SiGe (F-43m) with Zn on 6.25% of the Si sites (1.5×10²¹ cm⁻³), ordered alloy, periodic array of neutral dopants, at the undoped r2SCAN lattice, no spin-orbit coupling by LAK on r2SCAN geometries (remark: not checked against measurements) => impurity scattering potential for holes (rms matrix element times cell volume) at q = 0.80 Å⁻¹ and 0.36 eV from the valence band edge 190 eV Å³